At the DFT-LDA level, tetragonal BaNi2As2 in I4/mmm, #139 shows a density of states at the Fermi level of 0.772 states/eV per atom.
According to PET-OMAD-S (machine-learned potential), ZrTa3Si4 in Pmm2 has a bulk modulus of 164 GPa.